Crystal & Symmetry & System & Method & Distance between the C-C neighbours that the load stretches most (at 10.5% shear strain) [Å] & Distance between the C-C neighbours that the load stretches most (at 10.9% shear strain) [Å] & Distance between the C-C neighbours that the load stretches most (at 11.4% shear strain) [Å] & Distance between the C-C neighbours that the load stretches most (at 12.2% shear strain) [Å] & Distance between the C-C neighbours that the load stretches most (at 14% shear strain) [Å] & Distance between the C-C neighbours that the load stretches most (at 17.5% shear strain) [Å] \\
\hline
C & P63/mmc & graphite-type structure, (0001)[2-1-10] shear, all other stress components relaxed & r2SCAN+rVV10 & 1.417 & 1.417 & 1.417 & 1.417 & 1.418 & 1.418 \\